| Crystal | System | Theory | Remark | Mean harmonic wavenumber weighted by IR intensity [cm^-1] |
|---|---|---|---|---|
| (101)-oriented alpha-cristobalite SiO₂ with 4.9 Q3 Si-OH surface sites per nm² | band of the symmetric C-H stretch of CH3 bonded to N (6 modes per cell) at the reacting site after the step O-H* + HfCp(NMe2)3 → O-Hf(NMe2)3* + CpH, slab model with a cell area of 1.6 nm² | rev-vdW-DF2 | such values missed their lab check in r2SCAN+rVV10; the product may have lower forms | 2860 |